Simulation summary

We ran RPBE//rev-vdW-DF2 on the reaction MoO2Cl2* + B* → MoO2Cl* + BCl* on Mo(110) precovered with 23.2 B per nm² (1.12 nm² cell) (remark: the barrier may be far too high, as the path may not begin at the reactant's lowest pose; it binds differently on the clean surface) and found that its ΔE_a,app (covered − clean), with gas-phase reference states is 2.36 eV.
When the reaction Ru(acac)3* → Ru(CH3C(O)CHC(CH2)O)(acac)2* + H* on Ru(0001) precovered with 12.6 Si per nm² (1.59 nm² cell, acac: acetylacetonate) is calculated with r²SCAN+rVV10//rev-vdW-DF2 (remark: the same calculation in rev-vdW-DF2 missed its lab check on clean surfaces' barriers; the layer has a lower arrangement that the search missed; the barrier may be far too high, as the path may not begin at the reactant's lowest pose; the surface itself rearranges; the layer rearranges into a lower form than its reference; the search may have missed a lower arrangement of the layer; only an estimate, as no saddle converged; it binds differently on the clean surface), the ΔE_a,app (covered − clean), with gas-phase reference states is 2.85 eV.